compound  symmetry  theory  result  observed
mercury manganese telluride (Hg2MnTe3)  P3m1  r2SCAN+rVV10  largest spin moment within a sphere 4.36 μB  -
BaCoF4  Cc  r2SCAN+U  largest spin moment within a sphere 2.61 μB; best other order less best altermagnet -13 meV per magnetic atom  BaCoF4 (Cmc21): ordered moment 3.4 μB (for Co, 4.7 K)
cobalt indium gallium oxide (CoInGa2O6)  C2/c  r2SCAN+U  largest spin moment within a sphere 3.01 μB  -
manganese telluride (MnTe)  Pnma  r2SCAN+rVV10  largest spin moment within a sphere 4.28 μB; best other order less best altermagnet -76 meV per magnetic atom  MnTe (NiAs type, P63/mmc): ordered moment 5 μB (for Mn)
lithium cobalt tin oxide (Li4CoSnO6)  C2  r2SCAN+U  largest spin moment within a sphere 1.06 μB  -
Ti11Co4Al9 intermetallic  Cmmm  DFT-r2SCAN  largest spin moment within a sphere 0.84 μB; mean spin splitting in the top 1 eV of filled states 0.019 eV; mean spin splitting in the bottom 1 eV of empty states 0.022 eV; largest spin polarisation of a current 9 %  -
CoRuIr intermetallic  Cmcm  DFT-r2SCAN  largest spin moment within a sphere 1.93 μB  -
vanadium chromium carbide (VCrC)  Fdd2  DFT-r2SCAN  largest spin moment within a sphere 1.31 μB; mean spin splitting in the top 1 eV of filled states 0.062 eV; mean spin splitting in the bottom 1 eV of empty states 0.050 eV; largest spin polarisation of a current 23 %; best other order less best altermagnet 4.6 meV per magnetic atom  -
Ba2Ti2O5  P4/mmm  r2SCAN+U  largest spin moment within a sphere 0.38 μB  -
copper chromium hafnium sulfide (CuCrHfS4)  P2/m  DFT-r2SCAN  largest spin moment within a sphere 2.74 μB  -
ordered CoSe0.5S0.5  P2  r2SCAN+rVV10  largest spin moment within a sphere 1.69 μB  -
MgPdCm2O6  P21/c  DFT-r2SCAN  largest spin moment within a sphere 6.37 μB; best other order less best altermagnet -4.1 meV per magnetic atom  -